1. clean (-111)-oriented monoclinic HfO2 surface, O atom (bonded to C, and to Hf of the surface) of intact adsorbed acetone, coverage 0.76 × 10¹⁴ cm⁻²: PBEsol ΔSCF on r2SCAN+rVV10 geometries (remark: not checked against measurements; a bond of the surface opens) core-level O 1s binding-energy shift (relative to O bonded to C in gaseous acetone) -1.90 eV
2. α-cristobalite SiO2(101) with 4.9 single silanols per nm², etch step (*O)3Si(NH2) + H2O(g) → (*O)2Si(NH2)(OH) + *OH (H2O breaking the Si-O back bond), 1.63 nm² cell: HSE06-D3(BJ)//r2SCAN+rVV10 (remark: r2SCAN+rVV10 missed its lab check on barriers) activation barrier (from the adsorbed state) 1.83 eV
3. sinoite (disilicon dinitride oxide), pair made of a substitutional F impurity at the O site and a N vacancy, q = -1, point group C1: r2SCAN meta-GGA bond length F-Si (at the defect) 1.677 Å, net spin moment 1 μB
4. cubic yttrium oxide, pair made of a substitutional Si impurity at the Y site and a substitutional Zr impurity at the Y site, -2 charge state, on two yttrium sites, one coordinated by 6 O at 2.25 to 2.33 Å and the other by 6 O at 2.28 Å: r2SCAN meta-GGA Bader charge of O (one atom 4.5 Å from the defect's centre) -1.46 e, Bader charge of O (one atom 4.8 Å from the defect's centre) -1.46 e, Bader charge of O (one atom 5.1 Å from the defect's centre) -1.46 e
5. a 6-layer stack of WS2 in AbA BcB CaC BcB CaC AbA stacking, sites lettered from the bottom, anions in capitals: rev-vdW-DF2 with spin-orbit coupling (remark: not checked against measurements) valence band maximum relative to the vacuum above (at Γ) -5.423 eV, share of the valence band maximum on layer 1 from the bottom 1 %, share of the valence band maximum on layer 2 from the bottom 10 %, share of the valence band maximum on layer 3 from the bottom 26 %, share of the valence band maximum on layer 4 from the bottom 29 %, share of the valence band maximum on layer 5 from the bottom 26 %
6. a-Ga2O3, O atom (bonded to 3 Ga; 2.55 Å from the defect) at an O vacancy holding one H (charge +1; as H on metal; the missing O was bonded to 3 Ga; nearest metals Ga at 1.9 Å, Ga at 2.2 Å, Ga at 2.6 Å, Ga at 2.7 Å and Ga at 2.9 Å): r2SCAN meta-GGA (remark: such values missed their lab check; a learned potential made the glass) quadrupole coupling C_Q of ¹⁷O 5.12 MHz, field-gradient asymmetry η 0.34
7. wurtzite BeO (space group P63mc), C on Be's site, charge -2, C relaxed off the site, like an interstitial beside a vacancy, no free-carrier scattering, 1e20 defects/cm³, averaged over directions: PBEsol (partly with r2SCAN force constants) + T-matrix and Boltzmann transport (remark: the same calculation in r2SCAN missed its lab check on dopants that give free carriers; the defect's scattering is probably a little low) lattice thermal conductivity at 200 K 175 W/(m K), lattice thermal conductivity at 400 K 107 W/(m K), lattice thermal conductivity at 600 K 81.2 W/(m K)
8. diamond-cubic germanium, pair made of substitutional P and substitutional P, spin-polarized, total moment 1 μB at charge state +1 and 0 μB at charge state 0: r2SCAN meta-GGA (remark: the pair isn't bound at some charges) mass-weighted displacement ΔQ between the charge states (+1/0) 2.34 amu^½ Å, largest displacement of an atom between the charge states (+1/0) 0.11 Å
9. the reaction (Cp)* + O* → cyclo[CCHCHCHCH]* + OH* on Ir(100): optB88-vdW//rev-vdW-DF2 (remark: not checked against measurements) reaction energy (each species adsorbed separately) 0.56 eV
10. enol Hhfac adsorbed on bare Pd(111), undissociated, 0.95 molecules/nm²: rev-vdW-DF2 shortest bond from adsorbate C to surface Pd 2.15 Å
11. fluorinated ZnO(10-10) (wurtzite) with F at 11.9 per nm², W atom (in F6W; bonded to 6 F, and to O of the surface) of reacted WF6 (split into F5W (on O and Zn) and F (on Zn)), coverage 0.75 × 10¹⁴ cm⁻²: HSE06 ΔSCF on r2SCAN+rVV10 geometries (remark: its lab check passed, but had no case like this; the surface is metastable, as it has a lower form; its calibration, in a metal, may not carry over; other products may be lower; less sure, as electrons probably drifted into a level that the hole pulls down; functionals disagree widely; less sure for a transition metal in a compound) core-level W 4f7/2 binding energy (from the vacuum level of the adsorbate-free surface, calibrated to one measured line) 44.59 eV
12. Ru(dmbd)(CO)3 adsorbed on Ru(10-15) precovered with 5.9 O per nm², 1.69 nm² cell, dmbd: 2,3-dimethylbutadiene: r2SCAN+rVV10//rev-vdW-DF2 (remark: the same calculation in rev-vdW-DF2 missed its lab check on clean surfaces; it may split as it lands; the search may have missed a lower arrangement of the layer; it binds differently on the clean surface) change in adsorption energy from the clean surface (positive if weaker) 1.75 eV
13. hydroxylated (001) face of anatase-phase TiO2 bearing 4.7 terminal OH groups per square nanometer, surface Ti atom (bonded to 5 O, and to N of the adsorbate; 1.5 Å below the adsorbate-free surface's top heavy atom) beside intact adsorbed NEt3, coverage 0.78 × 10¹⁴ cm⁻²: PBEsol ΔSCF on r2SCAN+rVV10 geometries (remark: the real surface's full reconstruction is left out; its calibration, in a metal, may not carry over; at best metastable, as a reacted form is lower; less sure for a transition metal in a compound) core-level Ti 2p3/2 binding energy (from the vacuum level of the adsorbate-free surface, calibrated to one measured line) 462.91 eV
14. boron nitride (space group F-43m, No. 216), pair made of a substitutional C impurity at the B site and a B vacancy, charge 0, spin 1, about Cs symmetry, nucleus: B with 4 N at 1.52 to 1.59 Å, 1.52 Å from the atom with the most spin, mean of 2 alike: PBEsol on HSE06 geometries isotropic ¹¹B hyperfine coupling a -5.08 MHz, axial ¹¹B hyperfine coupling b (A∥ = a + 2b) 1.27 MHz, quadrupole coupling eQVzz/h of ¹¹B -0.50 MHz, net spin on the atom (in its Voronoi cell) 0.003 electrons
15. rutile germanium dioxide, Cr interstitial defect, lowest-energy structure on the migration pathway: HSE06 hybrid DFT (remark: a rival form or path lies close; the supercell may bias an open shell's anisotropy; not checked against measurements) lowest principal value of the elastic dipole (positive if it expands the crystal) (charge +3, Fermi level at the valence band top) 11.7 eV, middle principal value of the elastic dipole (positive if it expands the crystal) (charge +3, Fermi level at the valence band top) 24.0 eV, highest principal value of the elastic dipole (positive if it expands the crystal) (charge +3, Fermi level at the valence band top) 42.0 eV
16. β-Si3N4(10-10) with 4.5 NH2 and 4.5 NH per nm², etch step (*N)2Si(OH)2 + H2O(g) + H2O(g) → (*N)Si(OH)3 + *NH + H2O(g) (H2O breaking the Si-N back bond, with a second H2O as the proton's relay; once the site has reacted with 1 H2O), 1.32 nm² cell: RPBE//r2SCAN+rVV10 (remark: not checked against measurements) co-adsorption energy of both molecules before reaction (negative if bound) -0.60 eV, reaction energy (from the separated reactants to the separated products) 0.36 eV, reaction energy (from the separated reactants to the separated products, at the best site found) -0.02 eV, reaction energy (from the separated reactants to the adsorbed products, before desorption) 0.24 eV